HSE06 hybrid DFT gives ZnMnSn (P4/nmm) (remark: not the ground state) a bulk modulus B of 59 GPa.

PET-OMAD-S (machine-learned potential) predicts that SnGeSi2O8 (P2/m) (remark: without LO-TO splitting) has a highest optical phonon frequency at Γ of 893 cm^-1.

r2SCAN meta-GGA predicts that MgCo3Al2 (P4/mmm) has a lattice parameter a of 2.859 Å, a c of 8.735 Å, a crystal density of 5.931 g/cm³ and a mean distance to the closest neighbouring atom of 2.454 Å.

r2SCAN+D3(BJ) predicts that BeS (P-3m1) has an atomic volume of 16 Å³/atom.

r2SCAN meta-GGA predicts that Ag2CdSiSe2Te2 (C2) (remark: doubtful) has a static dielectric constant κ of 11.

rVV10 predicts that Nb3MoS8 (R3m) has a calculated band gap E_g of 0.0 eV.

MS2 predicts that ZrCdGa2 (P4/mmm) (remark: doubtful: it includes the strain energy of another functional's geometry) has an enthalpy of formation of -0.5 eV atom⁻¹.

DFT-LDA gives InAsS (P21/m) a frequency of the lowest Γ-point optical mode (negative values denote imaginary frequencies) of 34.11 cm^-1.